DFT results

At the r²SCAN level, Ca2BrF3 (Pn-3m) shows a mean electron mass of 0.54 electron masses. According to MVS, monoclinic Al₂ZnSrO₅ (C2) has a mean electron mass of 0.40 electron masses. At the r²SCAN level, monoclinic Sn₂RbCsO₃ (C2) shows a mean electron mass of 0.99 electron masses. At the PBEsol level, Li2Ca2PAs (P-6m2) shows a mean electron mass of 0.47 electron masses. According to r2SCAN+rVV10, monoclinic In₂TlNaCl₄ (P2/m) has a mean electron mass of 0.49 electron masses. At the PBEsol level, BaSrCdSb2 (Cmc21) shows a mean electron mass of 0.25 electron masses. At the PBEsol+SOC level, tetragonal barium thioaluminate (BaAl₂S₄) (I422) (remark: doubtful) shows a mean electron mass of 0.62 electron masses. According to r²SCAN, monoclinic AuKRbAs (P2₁/m) has a mean electron mass of 0.34 electron masses. According to PBEsol, RbNaLi2Te2 (P4mm) has a mean electron mass of 0.24 electron masses. At the r2SCAN+D3(BJ) level, trigonal ordered HfS₀.₂₅Se₁.₇₅ (P3m1) shows a mean electron mass of 0.50 electron masses. According to SCAN+rVV10, tetragonal ZnPbSe₂ (I4̄2d) has a mean electron mass of 0.37 electron masses. At the r²SCAN level, trigonal B₃P₂N (P3m1) shows a mean electron mass of 0.51 electron masses. At the HISS level, cubic Ag₃SeO₄F (P4̄3m) shows a mean electron mass of 0.41 electron masses. At the r²SCAN level, Cs2Rb2NaLi3S4 (Fmm2) shows a mean electron mass of 0.34 electron masses. At the PBEsol level, Cd3WN4 (I-42m) shows a mean electron mass of 0.69 electron masses. At the SG4 level, TlAlPAs (R3m) (remark: doubtful: the gap is so narrow that the bands may be inverted) shows a mean electron mass of 0.02 electron masses. At the r²SCAN level, monoclinic LaSr₂LiSe₄ (P2/m) shows a mean electron mass of 0.48 electron masses. At the r²SCAN level, orthorhombic ZnMgSiS₄ (Imma) shows a mean electron mass of 0.22 electron masses. At the PBEsol level, orthorhombic Zn₄CaSeTe₄ (Imm2) shows a mean electron mass of 0.12 electron masses. According to LDA, hexagonal SrHOI (P6₃mc) has a mean electron mass of 0.31 electron masses. At the LDA level, tetragonal AlGe₂Sb (I4̄2d) shows a mean electron mass of 0.13 electron masses. According to PBEsol, BaSnN2 (I-42d) has a mean electron mass of 0.28 electron masses. At the PBEsol level, tetragonal Ag₂MgGeS₄ (P4̄2m) shows a mean electron mass of 0.30 electron masses. According to TASK, orthorhombic Sr₃SSe₂ (Immm) (remark: doubtful) has a mean electron mass of 0.41 electron masses.